DFT results

We ran PET-MAD on the (10-10) surface of Sc2MoO6 [P321] and found that its adsorption energy of whole CH4 by a learned potential, which relaxed the structures is -0.29 eV.
We ran r2SCAN meta-GGA on a (110)-oriented surface of half-Heusler ZrRuTe and found that its surface energy is 1.40 J/m².
We ran RPBE on the (010) surface of Tl4GeS4 [Cc] (remark: relaxed again to a b axis 19% longer than its try's) and found that its adsorption energy of H by RPBE is 1.19 eV.
We ran r2SCAN meta-GGA on a (100)-oriented surface of La3Ge5 [Fdd2] and found that its work function is 3.40 eV.
We ran r2SCAN meta-GGA on a (10-14)-oriented surface of WNiP2 [P6_3/mmc] and found that its adsorption energy of whole H2S in r2SCAN is -0.90 eV.
We ran the study of doping limits (r2SCAN+rVV10, against HSE06's band edges) on ordered AgAlTe1.5Se0.5 [C2] and found that its n-type doping limit below the conduction-band bottom is 0.982 eV and its p-type doping limit above the valence-band top is -0.08 eV.
We ran r2SCAN+rVV10 on Li4Sr3La5O12 [Pm] and found that its volume is 14.3 Å³ per atom.
When a (111)-oriented surface of K4TeO5 [P4_2/mnm] is calculated with r2SCAN meta-GGA, the surface energy is 0.44 J/m².
We ran TASK on Cu2ZnSiTeS3 [P1] and found that its calculated excess of the least direct gap over the band gap in TASK is 0.00 eV.
When Cs3HTe2 [P2_1/c] is calculated with derived from HSE06, and from the study of self-trapping (r2SCAN+rVV10, with the carrier's self-interaction removed), with any spin-orbit correction, the calculated band gap, with any spin-orbit shift, less the depth of the self-trapped hole's level is 1.88 eV.
When a (100)-oriented surface of Zr4MnCu [P4/mcc] is calculated with r2SCAN meta-GGA, the surface energy is 1.73 J/m².
When Cu2HgSiTe3Se [Cm] is calculated with the study of doping limits (r2SCAN, against HSE06's band edges), the n-type doping limit below the conduction-band bottom is 0.25 eV and the p-type doping limit above the valence-band top is -0.17 eV.
We ran r2SCAN meta-GGA on westerveldite (FeAs) and found that its largest atomic moment is 2.02 μB, its magnetisation is 0.00 T, its size of the spin polarisation at Fermi level is 0.00 % and its lead of parallel spins over the best other order is -148 meV per magnetic atom. Measurements on it find an ordered moment of 0.5 μB (MnP type, for Fe, double-helical magnetic order).
We ran HSE06 hybrid DFT on CuMg2InSe4 [Cm] and found that its energy of formation is -0.98 eV per atom.
When Sr2PdGa [R3m] is calculated with optB86b-vdW, the net moment is 0.00 μB per atom.
We ran r2SCAN meta-GGA on Mg6CdIn [P-6m2] and found that its bulk modulus is 45 GPa.